Computed values

Compound	Symmetry	System	measured	Functional	Remark	Result
monoclinic KLa2NbO6	No. 12	gap: G0W0	-	MPB, on r2SCAN with the gap of G0W0@r2SCAN	-	short-wavelength limit of anomalous group-velocity dispersion in a waveguide 584 nm
tetragonal In2LaNi2	No. 129	(211) surface plane, spin-paired calculation	-	r2SCAN meta-GGA	-	specific surface energy 1.12 J/m²
hexagonal CTeY2	No. 194	(10-12) surface plane	-	r2SCAN+rVV10	-	work function φ 2.82 eV
tetragonal Al2Ir2La	No. 129	-	-	Eliashberg theory (on r2SCAN's linear response, with PBEsol's spin-orbit correction)	-	λ⟨ω²⟩ (r2SCAN, with any SOC correction) 139 meV²; logarithmic average phonon frequency ω_log in r2SCAN, including any spin-orbit correction 9.9 meV
ScAl(BO3)2	R-3	-	-	HSE06 hybrid DFT	-	calculated direct band gap 6.76 eV; density ρ 3.53 g/cm3; energy relative to competing phases 14 meV/atom
orthorhombic As2Ho3S	No. 71	-	-	r2SCAN meta-GGA	-	rigidity modulus 63 GPa; Young's modulus 153 GPa
orthorhombic Ca2La2O5	No. 64	-	-	HSE06 hybrid DFT	-	calculated direct band gap 4.98 eV; density ρ 5.48 g/cm3; energy relative to competing phases 159 meV/atom
Ca5V3O13	P63/m	-	-	r2SCAN meta-GGA	without LO-TO splitting	highest phonon wavenumber at q = 0 (without LO–TO splitting) 949 1/cm
Pb2B2O5	P1	-	-	an optimally tuned hybrid (PBE-based, with a spin-orbit correction)	-	excess of the minimum direct energy gap over Eg as predicted by the optimally tuned hybrid 0.13 eV
orthorhombic Na3O4V	No. 31	-	Na3O4V (cubic): formation enthalpy -1841.4 kJ/mol (298 K)	r2SCANh	-	ΔEf -2.35 eV atom⁻¹
orthorhombic Al2B2Mn3	No. 65	-	-	r2SCAN meta-GGA	-	absorption length at 30.4 nm (TDDFT) 35.9 nm; absorption length at 58.4 nm (TDDFT) 12.6 nm; reflectivity at 30.4 nm (TDDFT) 0.39 %; reflectivity at 58.4 nm (TDDFT) 18.2 %
tetragonal SbTaZr	No. 139	-	-	r2SCAN, from the optical spectrum	-	intraband plasma frequency 3.36 eV
orthorhombic Hg3SeTe2	No. 44	-	-	r2SCAN+rVV10	-	hyperbolic bandwidth 0.00 eV; C* 7; lightness index L* 68; CIELAB red–green component 1; b* value 7; flat-surface solar absorptance 65 %
rhombohedral B2CrO6Y	No. 148	-	-	r2SCAN meta-GGA	-	Λ50 at 300 K (phonon BTE, r2SCAN) 61.3 nm; Γ_4ph/Γ_total of heat-carrying phonons at 300 K (r2SCAN, BTE) 4.0 %
Sr3CrSe5	P63/mcm	-	-	r2SCAN meta-GGA	-	maximum magnetic moment on an individual atom 2.88 Bohr magnetons; magnetic polarization J 0.00 T; spin polarization ratio at the Fermi energy (absolute value) 0.00 %; E(lowest non-FM order) − E(FM) -21 meV per magnetic atom
cubic ordered Mg0.5Zn0.5Ag	No. 225	-	-	r2SCAN meta-GGA	-	line resistivity at 8 nm linewidth and 300 K (square cross-section, r2SCAN) 15.0 μΩ-cm
La7Pt5	C2/m	-	-	r2SCAN meta-GGA	-	density ρ 9.07 g/cm3; energy relative to competing phases 20 meV/atom; cohesion energy 5.74 eV atom⁻¹; electronic DOS g(EF) 0.75 per eV per atom
orthorhombic BaO6Pb2Sr	No. 26	-	-	r2SCAN meta-GGA	-	V/N 15.3 Å3/atom
tetragonal Pd3Sc2Y	No. 123	-	-	r2SCAN meta-GGA	-	magnetic moment per atom 0.00 μ_B/atom
cubic NTi3Zr3	No. 227	-	-	r2SCAN, from the Fermi surface	-	mean intraband plasma frequency 1.52 eV
monoclinic CoTe4Ti2	No. 12	-	-	r2SCAN meta-GGA	-	density ρ 6.64 g/cm3; energy relative to competing phases 71 meV/atom; cohesion energy 3.95 eV atom⁻¹; electronic DOS g(EF) 0.54 per eV per atom
tetragonal AgAl2CuTe4	No. 82	(102) surface plane	-	r2SCAN+rVV10	-	specific surface energy 0.52 J/m²
tetragonal CaCrO4	No. 141	(100) surface plane, spin-paired calculation	-	r2SCAN meta-GGA	-	specific surface energy 0.37 J/m²
Y6O	Pnma	-	-	r2SCAN meta-GGA	-	magnetic moment per atom 0.00 μ_B/atom
cubic In4Ni4Sr3	No. 217	(321) surface plane, spin-paired calculation	-	r2SCAN meta-GGA	-	specific surface energy 0.92 J/m²
chalcopyrite AgAlTe2	-	(211) surface plane	-	r2SCAN+rVV10	-	specific surface energy 0.54 J/m²
AgZn2InTe4	I-42m	-	-	r2SCAN+rVV10, for one domain at 0 K	-	magnitude of the longitudinal piezoelectric coefficient d33 along c 0.0 pC/N
trigonal P2SeY3	No. 164	-	-	r2SCAN meta-GGA	-	highest zone-centre vibrational wavenumber excluding the longitudinal-optical (LO) shift 319 1/cm
orthorhombic Cu2S2Se2SnZn	No. 42	-	-	r2SCAN meta-GGA	-	density ρ 5.17 g/cm3; energy relative to competing phases 21 meV/atom; cohesion energy 3.45 eV atom⁻¹
orthorhombic Cl2In	No. 52	-	-	r2SCANh	-	magnetic moment per atom 0.00 μ_B/atom
orthorhombic Fe14SiTi	No. 65	(111) surface plane	-	r2SCAN meta-GGA	-	specific surface energy 2.43 J/m²
rhombohedral IrMg3O6	No. 148	gap: own, wavelength: 248, period: 100, width: 30, height: 150	-	Meep, on r2SCAN	-	wire-grid polarizer extinction ratio at 248 nm 5.2 dB; WGP transmittance at 248 nm 77 %